Simulation summary

Crystal  Symmetry  Case  Method  Ionisation energy [eV]
BaGaAlTe4  P4/nbm  (100) surface, 8.4 Å film  r2SCAN+D4  5.74